First-principles data

| Crystal | Symmetry | Case | Theory | Remark | Cleavage energy [J/m²] |
|---|---|---|---|---|---|
| BiAgPCl | R3m | ultrathin sheet, thickness 1 layer | rev-vdW-DF2 | - | 0.8 |
| gamma-InSe | R3m | sheet, 2 layers | SevenNet-0+D3(BJ) (machine-learned potential) | - | 0.3 |
| Mo₃TiS₆Se₂ | Cm | ultrathin sheet, thickness 1 layer | PET-MAD-S 1.6+D3(BJ) (machine-learned potential) | - | 0.4 |
| Sb4SeTe5 | P2/m | sheet, 1 layer | PBE+D3(BJ) | doubtful | 0.4 |